First-principles data

With PBE, we obtain for RuCoSi2 (P4/mmm) a mean density of states in a window of roughly ±0.2 eV centred on EF of 0.480 states/eV per atom and a mean Fermi velocity ⟨vF⟩ of 3.799 10⁵ m/s.
Calculations on niobium indium carbide MAX phase with LDA yield a mean density of states in a window of roughly ±0.2 eV centred on EF of 0.446 states/eV per atom.
Calculations on HfMoSi (hafnium molybdenum silicide) (#156) with r2SCAN yield a mean density of states in a window of roughly ±0.2 eV centred on EF of 0.508 states/eV per atom, a mean Fermi velocity ⟨vF⟩ of 4.025 10⁵ m/s, a modulus of rigidity (Hill average) of 42.22 GPa, an E_VRH of 115.9 GPa, a stiffness matrix element C11 of 207.3 GPa and a stiffness matrix element C12 of 100.1 GPa.
Calculations on rock-salt scandium arsenide (#225) (+2% biaxial strain in the (001) plane) with PW91 yield a mean density of states in a window of roughly ±0.2 eV centred on EF of 0.135 states/eV per atom.
With PBEsol, we obtain for L12 YIn3 (+1.5% biaxial strain in the (001) plane) a mean density of states in a window of roughly ±0.2 eV centred on EF of 0.447 states/eV per atom, a mean Fermi velocity ⟨vF⟩ of 7.239 10⁵ m/s, an orientationally averaged unscreened plasma frequency of 6.263 eV, an unscreened plasma energy in the basal plane of 6.079 eV, an unscreened plasma frequency along c of 6.615 eV and a mean ρ0 × λ over crystal directions of 11.71 10⁻¹⁶ Ω m².
Calculations on fcc calcium (#225) with PBE yield a mean density of states in a window of roughly ±0.2 eV centred on EF of 1.309 states/eV per atom, a mean Fermi velocity ⟨vF⟩ of 3.841 10⁵ m/s, a modulus of rigidity (Hill average) of 7.87 GPa, an E_VRH of 20.51 GPa, a stiffness matrix element C11 of 21.93 GPa and a stiffness matrix element C12 of 14.99 GPa. Experiment gives it a shear modulus of 7.5 GPa (fcc), a Young's modulus of 20 GPa (fcc), a C11 of 28 GPa and a C12 of 16 GPa (single crystal).
Calculations on ordered Hf0.5Ti0.5N (#160) (on the lattice of HfZrN2) with r2SCAN yield a mean density of states in a window of roughly ±0.2 eV centred on EF of 0.398 states/eV per atom, a mean Fermi velocity ⟨vF⟩ of 4.730 10⁵ m/s, an orientationally averaged unscreened plasma frequency of 4.282 eV, an unscreened plasma energy in the basal plane of 4.339 eV, an unscreened plasma frequency along c of 4.166 eV and a mean ρ0 × λ over crystal directions of 13.81 10⁻¹⁶ Ω m².
Calculations on CdSe (Fm-3m) with PBE (remark: doubtful) yield a mean density of states in a window of roughly ±0.2 eV centred on EF of 0.172 states/eV per atom.
Calculations on PtSnO2 (R-3m) with r2SCAN yield a mean density of states in a window of roughly ±0.2 eV centred on EF of 0.437 states/eV per atom and a mean Fermi velocity ⟨vF⟩ of 4.261 10⁵ m/s.
Calculations on the Ti-Ta-Al compound Ti3Ta3Al2 (#155) with PBEsol yield a mean density of states in a window of roughly ±0.2 eV centred on EF of 1.391 states/eV per atom, a modulus of rigidity (Hill average) of 54.17 GPa, an E_VRH of 145.1 GPa, a stiffness matrix element C11 of 219.9 GPa, a stiffness matrix element C12 of 111.7 GPa and a stiffness matrix element C13 of 123.2 GPa.
With MS2, we obtain for the Sr-Ir compound SrIr2 (#227) a mean density of states in a window of roughly ±0.2 eV centred on EF of 0.994 states/eV per atom.
With r2SCAN, we obtain for CsCl-type ruthenium aluminide (-2.25% biaxial strain in the (111) plane, other dimensions held) a mean density of states in a window of roughly ±0.2 eV centred on EF of 0.709 states/eV per atom, a mean Fermi velocity ⟨vF⟩ of 6.096 10⁵ m/s, an orientationally averaged unscreened plasma frequency of 8.367 eV, an unscreened plasma energy in the basal plane of 8.431 eV, an unscreened plasma frequency along c of 8.236 eV and a mean ρ0 × λ over crystal directions of 5.377 10⁻¹⁶ Ω m².
Calculations on CaAl2Si2 (calcium aluminum silicide) (#164) (on the lattice of SrAl2Si2) with LDA yield a mean density of states in a window of roughly ±0.2 eV centred on EF of 0.129 states/eV per atom.
Calculations on TiNbC2 (titanium niobium carbide) (#164) with PBEsol yield a mean density of states in a window of roughly ±0.2 eV centred on EF of 0.364 states/eV per atom, a mean Fermi velocity ⟨vF⟩ of 4.775 10⁵ m/s, a modulus of rigidity (Hill average) of 160.1 GPa, an E_VRH of 399.8 GPa, a stiffness matrix element C11 of 472.0 GPa and a stiffness matrix element C12 of 142.7 GPa.
With PBEsol, we obtain for the Sc-Au compound ScAu (#221) a mean density of states in a window of roughly ±0.2 eV centred on EF of 0.770 states/eV per atom and a mean Fermi velocity ⟨vF⟩ of 5.156 10⁵ m/s.
With PBE+SOC, we obtain for the Li-Pt compound LiPt (#187) (remark: doubtful) a mean density of states in a window of roughly ±0.2 eV centred on EF of 0.307 states/eV per atom.
With PBEsol, we obtain for LiMg (P-6m2) (on the lattice of LiPt) a mean density of states in a window of roughly ±0.2 eV centred on EF of 0.422 states/eV per atom and a mean Fermi velocity ⟨vF⟩ of 7.454 10⁵ m/s.
Calculations on the Ta-Al compound TaAl (#221) with WC yield a mean density of states in a window of roughly ±0.2 eV centred on EF of 0.918 states/eV per atom.
With PBE, we obtain for MoP (P-6m2) (at 8 GPa) a mean density of states in a window of roughly ±0.2 eV centred on EF of 0.381 states/eV per atom and a mean Fermi velocity ⟨vF⟩ of 6.308 10⁵ m/s.
With WC, we obtain for LiGa2Ge (lithium gallium germanide) (#225) a mean density of states in a window of roughly ±0.2 eV centred on EF of 0.590 states/eV per atom.
With LDA, we obtain for CsCl-type LaCd (#221) (at 2 GPa) a mean density of states in a window of roughly ±0.2 eV centred on EF of 1.208 states/eV per atom, a mean Fermi velocity ⟨vF⟩ of 3.692 10⁵ m/s, a modulus of rigidity (Hill average) of 17.89 GPa, an E_VRH of 49.09 GPa, a stiffness matrix element C11 of 69.69 GPa and a stiffness matrix element C12 of 60.88 GPa.
Calculations on Ti2CN (#160) (on the lattice of Hf2CN) with BLYP yield a mean density of states in a window of roughly ±0.2 eV centred on EF of 0.637 states/eV per atom and a mean Fermi velocity ⟨vF⟩ of 2.736 10⁵ m/s.
Calculations on A15 V3Pt (#223) with revPBE yield a mean density of states in a window of roughly ±0.2 eV centred on EF of 1.363 states/eV per atom.
With PBE, we obtain for ordered Ta0.5Nb0.5N (#123) a mean density of states in a window of roughly ±0.2 eV centred on EF of 0.473 states/eV per atom.